Simulation summary

rhombohedral InGaZnO4 (R3m) with Ta substituting for 25% of the In (3.1×10²¹ dopants per cm³), crystal with Ga and Zn in separate layers, periodic array of neutral dopants, at the undoped r2SCAN lattice, no spin-orbit coupling | HSE06 on r2SCAN geometries (remark: not checked against measurements; unreliable, as the coarse k-mesh may polarize the carriers falsely) | spin splitting of the valence band edge (minority minus majority) -0.001 eV | spin splitting of the conduction band edge (minority minus majority) 0.170 eV